Simulation summary

Calculations on perovskite KMgF3 (space group Pm-3m) with DFT-PBE yield an electron effective mass of 0.52 m_e.